First-principles data

Crystal & Symmetry & System & Method & Remark & Result \\
\hline
CuS2C2O6F6 & P-1, triclinic & [010] axis strained by -1.5%, remaining dimensions unchanged & HLE16 & - & total magnetic moment per atom 0.1 μ_B/atom \\
Hf2ZrTiSe8 & P2, monoclinic & (100) in-plane biaxial strain of +1.6%, no out-of-plane cell relaxation & rev-vdW-DF2 & doubtful: the gap is so narrow that the bands may be crossed or inverted & calculated smallest direct gap 0.244 eV \\
HfAl3C2N2 & C2/m, monoclinic & - & HSE & - & calculated band gap 0.0 eV \\
Fe2PtPdNi4 & Pmm2 & - & WC & doubtful: it includes the strain energy of another functional's geometry & formation energy from the elements -0.1 eV/atom \\